Simulation summary

Formula & Space group & Method & Magnetic moment [μB per atom] \\
\hline
Rh$_{4}$Ge$_{3}$Te$_{5}$ & R3, #146 & r2SCAN & 0.00 \\
K$_{4}$H$_{3}$(OH) & Amm2, #38 & rev-vdW-DF2 & 0.00 \\
NaZr3Te3 & P63/m & r2SCAN+rVV10 & 0.00 \\
Hg$_{2}$WO$_{2}$(TeO$_{3}$)$_{2}$ & C2/c, #15 & HSE06 & 0.00 \\
BaRhH$_{3}$ & Pm$\bar{3}$m, #221 & r2SCAN & 0.00 \\
Sr4NiPt & R-3m & PBEsol & 0.00 \\
Zr$_{5}$Si$_{3}$B & P6$_{3}$/mcm, #193 & r2SCAN & 0.00 \\
Ca$_{2}$Al$_{3}$Si & P$\bar{6}$m2, #187 & r2SCAN & 0.00 \\
AgHg2SbF6 & P-31m & r2SCAN+rVV10 & 0.00 \\
Ca$_{2}$ScNbO$_{6}$ & R3, #146 & r2SCAN & 0.00 \\
Ti$_{3}$Te$_{4}$ & P6$_{3}$/m, #176 & PBEsol & 0.00 \\
K$_{3}$ReO$_{2}$(CN)$_{4}$ & P$\bar{1}$, #2 & r2SCAN+rVV10 & 0.00 \\
Sc$_{3}$P & Pnma, #62 & PBE & 0.00 \\
La4Lu & I4/m & r2SCAN & 0.00 \\
Y$_{2}$AlNbO$_{7}$ & Cm, #8 & r2SCAN & 0.00 \\
PbTeI$_{6}$ & R$\bar{3}$, #148 & rev-vdW-DF2 & 0.00 \\